Computed values

- zircon VLuO₄: derived from AMSET without the carriers' screening of phonons (r²SCAN's bands fitted to HSE06's, with spin-orbit coupling), and from the phonons' Boltzmann equation (r²SCAN) n-type zT_max at 900 K with κ_lat extrapolated from 300 K 0.088
- Cu2Cd3(PO4)4 [P1]: derived from AMSET without the carriers' screening of phonons (r²SCAN's bands fitted to HSE06's, with spin-orbit coupling), and from the phonons' Boltzmann equation (r²SCAN+U) n-type zT_max at 900 K with κ_lat extrapolated from 300 K 0.0226